DFT results

Task: estimate the MACE-MPA-0 (machine-learned potential) result for rhombohedral NiMgO2 (R-3m) ((0001) plane strained biaxially by +2.4%).
Answer: strain energy 12.68 meV atom⁻¹ and mean in-plane stress σ_∥ (positive = tensile) 8.533 GPa

Q: What does TPSS give for orthorhombic Au2CsCl3 (Cmcm)?
A: The calculated bandgap energy is 2.01 eV.